DFT results

According to r2SCAN+D3(BJ), Se<sub>2</sub>S in No. 4 (under biaxial strain of -1.2% in the (001) plane) (remark: doubtful: it relaxed to a cell whose proportions differ from the given one's by over 8%) has an effective mass of electrons of 0.44 m_e.
At the PET-OMat-S (machine-learned potential) level, NaCu<sub>2</sub>InTiSe<sub>4</sub> in No. 111 shows a c<sub>11</sub> of 49.53 GPa, a c<sub>12</sub> of 21.81 GPa, a c<sub>13</sub> of 22.33 GPa, a c<sub>33</sub> of 54.63 GPa and a c<sub>44</sub> of -6.25 GPa.
At the HSE06+D3 level, C<sub>14</sub>H<sub>8</sub>Se<sub>2</sub> in No. 14 (external pressure of 1.5 GPa) shows a theoretical bandgap of 3.08 eV.
At the PET-OMat-S (machine-learned potential) level, Cs<sub>2</sub>InCrCl<sub>6</sub> in No. 225 (remark: not the ground state) shows an E<sub>form</sub> of -1.64 eV atom⁻¹.
At the rVV10 level, C<sub>8</sub>H<sub>9</sub>NSe in No. 2 (under biaxial strain of -0.75% in the (001) plane) shows a maximum first-shell N–neighbour separation r<sub>max</sub> of 1.041 angstrom and an out-of-plane strain ε<sub>⊥</sub> for the (001) orientation of 1.193 %.
At the PBEsol level, Zr<sub>4</sub>Ti<sub>2</sub>TaBi in No. 38 shows an electronic density of states near the Fermi level (within about 0.2 eV) of 1.209 states/eV per atom, a G<sub>VRH</sub> of 25.56 GPa, a Young's modulus (Voigt–Reuss–Hill average) of 71.23 GPa, a Poisson's ratio (Voigt–Reuss–Hill average) of 0.394, a longitudinal wave velocity of the polycrystalline aggregate of 4.102 km s⁻¹ and a transverse elastic wave velocity in the polycrystal of 1.718 km s⁻¹.
According to r2SCAN, MgYPd<sub>4</sub>SnPb in No. 12 has a lattice constant a of 15.73 angstrom, a unit-cell parameter b of 4.684 angstrom, a c lattice constant of 8.178 angstrom, a crystallographic density D<sub>x</sub> of 9.663 g/cm3, a mean nearest-neighbour (NN) spacing of 2.777 angstrom and a β (conventional cell) of 99.55 degrees.
According to r2SCAN, CeSi<sub>2</sub> in No. 141 has a cell volume per atom of 19.8 Å3/atom.
At the rSCAN level, Mg<sub>2</sub>B<sub>3</sub> in No. 12 (using the Mg<sub>2</sub>C<sub>3</sub> cell parameters) (remark: doubtful: a control may not isolate what it is meant to, or may not be quite as described) shows a theoretical bandgap of 0.00 eV.
At the r2SCAN level, rhodochrosite (manganese(II) carbonate) in R-3c shows an effective mass of electrons of 1.36 m_e.
At the HSE06 level, trigonal Ge6SSeTe4 in P-3m1 shows a theoretical lowest direct bandgap of 0.533 eV.
At the r2SCAN level, Nb7C2N5 in Immm (+1% biaxial strain in the (010) plane) shows a maximum first-shell N–neighbour separation r<sub>max</sub> of 2.301 angstrom and an out-of-plane strain ε<sub>⊥</sub> for the (010) orientation of -0.525 %.
At the PET-OMat-S (machine-learned potential) level, PtPd<sub>2</sub>Al in No. 123 (using the PtPd<sub>2</sub>In cell parameters) shows a G<sub>VRH</sub> of 37.36 GPa, a Young's modulus (Voigt–Reuss–Hill average) of 100.6 GPa, a c<sub>11</sub> of 135.7 GPa, a c<sub>12</sub> of 92.20 GPa, a c<sub>13</sub> of 94.56 GPa and a c<sub>33</sub> of 146.1 GPa.
According to PBEsol, Zr<sub>2</sub>PtIr<sub>3</sub>Si<sub>4</sub> in No. 115 has an electronic density of states near the Fermi level (within about 0.2 eV) of 0.357 states/eV per atom, a G<sub>VRH</sub> of 62.71 GPa, a Young's modulus (Voigt–Reuss–Hill average) of 171.8 GPa, a c<sub>11</sub> of 277.4 GPa, a c<sub>12</sub> of 171.8 GPa and a c<sub>13</sub> of 201.8 GPa.
At the LDA (VWN) level, MnRhAu in No. 129 shows an electronic density of states near the Fermi level (within about 0.2 eV) of 0.962 states/eV per atom, a degree of spin polarisation around E<sub>F</sub> of 11.73 % and a maximum site-projected spin moment of 3.355 μ_B.
According to MACE-MPA-0 (machine-learned potential), Ba<sub>3</sub>Mn<sub>2</sub>FeO<sub>9</sub> in No. 156 (under biaxial strain of +0.75% in the (0001) plane) (remark: doubtful) has an E<sub>strained</sub> − E<sub>unstrained</sub> of 1.146 meV atom⁻¹ and an average of the two in-plane principal stresses (tension taken as positive) of 1.851 GPa.